DFT results

compound & case & method & remark & log₁₀(k_−1/s⁻¹), reverse step, per site with θ = 1 for each reacting adsorbate, T = 300 °C \\
\hline
loss of one O atom from adsorbed HCHO to the Ir(111) surface, leaving CH$_2$* and O*, at a PF$_3$ precoverage of 2.9 per nm² & A = 1.03 nm² & harmonic transition-state theory on RPBE//rev-vdW-DF2 & an adsorbed state may be short-lived & 3.1 \\
reaction Ti(CH3)2Cp2* → Ti(cyclo[CCHCHCHCH])(CH3)2(Cp)* + H* on Si/Ti-terminated C54-TiSi2(131) (axes a < b < c) & - & harmonic transition-state theory on optB88-vdW//rev-vdW-DF2 & the same calculation in rev-vdW-DF2 missed its lab check on barriers; an adsorbate's ring lies on the surface, and has nearly left its metal & 5.8 \\